Simulation summary

r2SCAN gives substitutional copper on the silicon site (next to 5 Si, 3 Ti and 2 V) in ordered TiVGe0.5Si3.5 in C2 (14.3% Cu) an average DOS within approximately ±0.4 eV of the Fermi level of 0.487 states/eV per atom. SCAN predicts that Sn substituting for Ge in GeSb2Te4 in R-3m (1 in 4) has an average DOS within approximately ±0.4 eV of the Fermi level of 0.464 states/eV per atom. r2SCAN gives hcp Al in P63/mmc (remark: doubtful) an average DOS within approximately ±0.4 eV of the Fermi level of 0.339 states/eV per atom. PBE+D3(BJ) gives a neutral Bi vacancy (next to 3 Mg and 1 Sn) in MgSnBi2 in R3m (28-atom cell) an average DOS within approximately ±0.4 eV of the Fermi level of 0.242 states/eV per atom. PBE predicts that a neutral nitrogen vacancy defect in Nb3CN2 in P-6m2 (24-atom cell) has an average DOS within approximately ±0.4 eV of the Fermi level of 0.370 states/eV per atom. PBEsol predicts that ordered PtGe0.125Si0.875 in Pm has an average DOS within approximately ±0.4 eV of the Fermi level of 0.254 states/eV per atom. PBEsol predicts that a neutral indium-on-strontium antisite defect (6-fold site) in Al4In3Sr11 in Fm-3m (36-atom cell) has an average DOS within approximately ±0.4 eV of the Fermi level of 0.732 states/eV per atom. PBEsol predicts that ordered Si0.25Ge1.75Mo in Pm has an average DOS within approximately ±0.4 eV of the Fermi level of 0.140 states/eV per atom. PBE+D3(BJ) gives Hf3S3Te2Se in P31m an average DOS within approximately ±0.4 eV of the Fermi level of 0.151 states/eV per atom and a ΔH_mix relative to HfSSe (P3m1) and HfSTe (P3m1) of 5.622 meV/atom. PBE gives HfZr2N3 in I4/mmm an average DOS within approximately ±0.4 eV of the Fermi level of 0.318 states/eV per atom. PBEsol gives substitutional aluminum on the tin site in ordered Sn0.125Si0.875 in P3m1 (1 in 4) an average DOS within approximately ±0.4 eV of the Fermi level of 0.084 states/eV per atom. LDA (VWN) predicts that substitutional silver on the nickel site (site 1 of 4) in ordered TiNiGe0.25Si0.75 in Pm (25% Ag) (remark: doubtful: the average over energy may be far from the value at the Fermi level itself, and can even change the other way) has an average DOS within approximately ±0.4 eV of the Fermi level of 0.575 states/eV per atom. PBEsol predicts that cubic Laves phase Ni2Zr has an average DOS within approximately ±0.4 eV of the Fermi level of 1.019 states/eV per atom. PBE predicts that a neutral aluminum vacancy defect in B82-AlZr2 (36-atom cell) has an average DOS within approximately ±0.4 eV of the Fermi level of 0.996 states/eV per atom. r2SCAN gives substitutional scandium on the titanium site in Al3Ti in C2/m (1 in 6) an average DOS within approximately ±0.4 eV of the Fermi level of 0.550 states/eV per atom. LAK gives a neutral silver vacancy defect in AgLi3 in Fm-3m (32-atom cell) an average DOS within approximately ±0.4 eV of the Fermi level of 0.331 states/eV per atom.